HSE06 with spin–orbit coupling predicts that Ca4GeP4 (P42/nmc) has a undoped Seebeck coefficient (a, 600 K) of -210 μV/K, a undoped Seebeck coefficient (a, 900 K) of -167 μV/K, a undoped Seebeck coefficient (c, 600 K) of -325 μV/K and a undoped Seebeck coefficient (c, 900 K) of -226 μV/K.